Calculated properties

| Compound | System | Theory | Remark | Lowest segregation energy relative to the same kind of site in bulk CuAl₂ (negative if bound) [eV] |
|---|---|---|---|---|
| interstitial N at the Σ5 (310)[001] symmetric tilt grain boundary in θ-CuAl2 | 1.1 solute atoms per nm² | PBEsol | not checked against measurements; may include another fault beside the boundary | -0.16 |